Simulation summary

When polar orthorhombic (Pca21) ZrO2 with Y on 6.25% of the cation sites and V on 6.25% of the cation sites (stress-free, one quasi-random Zr28Y2V2O64 cell, single domain, axis 1 the long one and 3 along the polarization as counted from fluorite) is calculated with PBEsol (remark: not checked against measurements; uncertain, as one strain is very soft), the piezoelectric charge coefficient (d31) is -3.1 pm/V, the piezoelectric charge coefficient (d32) is -3.9 pm/V, the piezoelectric charge coefficient (d15) is 11.7 pm/V and the piezoelectric charge coefficient (d24) is 12.6 pm/V. We ran LDA on polar orthorhombic (Pca21) Hf0.5Zr0.5O2 with Y on 9.38% of the cation sites and V on 9.38% of the cation sites (fully relaxed, one Hf13Zr13Y3V3O64 special quasirandom structure (SQS), single-domain, x_1 along the long axis and x_3 along P, with P referenced to fluorite) (remark: not checked against measurements; uncertain, as one strain is very soft) and found that its piezoelectric charge coefficient (d31) is -0.1 pm/V, its piezoelectric charge coefficient (d32) is -2.7 pm/V, its piezoelectric charge coefficient (d15) is -8.2 pm/V and its piezoelectric charge coefficient (d24) is 11.0 pm/V.